crystal & space group & method & net magnetization [μ_B/atom] \\
\hline
Hf2Al4C5 & R-3m & DFT-PBEsol & 0.00 \\
AgVN$_{2}$ & I$\bar{4}$2d & DFT (r2SCAN) & 0.00 \\
Sc$_{2}$OsSn & P4/mmm & DFT (r2SCAN) & 0.00 \\
Pb$_{15}$Zr$_{16}$VO$_{48}$ & P1 & DFT (r2SCAN) & 0.01 \\
LiTlTe & P4/nmm & r2SCAN+rVV10 & 0.00 \\
Pd3Se2 & R32 & r2SCAN+rVV10 & 0.00 \\
In$_{3}$AsSe$_{6}$ & P$\bar{1}$ & r2SCAN+rVV10 & 0.00 \\
CaAuBi & P6$_{3}$mc & r2SCAN+rVV10 & 0.00 \\
Sn$_{11}$ReO$_{24}$ & Pmmm & DFT (r2SCAN) & 0.00 \\
Ca$_{2}$Ir & I4/mcm & DFT (r2SCAN) & 0.00 \\
TiTa$_{2}$W$_{8}$ & C2/m & DFT (r2SCAN) & 0.00 \\
KSrBi$_{2}$ & P4/mmm & r2SCAN+rVV10 & 0.00 \\
Zn$_{8}$Si$_{8}$BiSb$_{3}$As$_{12}$ & C2 & r2SCANh & 0.00 \\
ScRuIn & P$\bar{6}$2m & DFT (r2SCAN) & 0.00 \\
Ti$_{4}$N & Pm$\bar{3}$m & DFT (r2SCAN) & 0.00 \\
HfTi$_{3}$N$_{2}$ & Amm2 & r2SCAN+rVV10 & 0.00 \\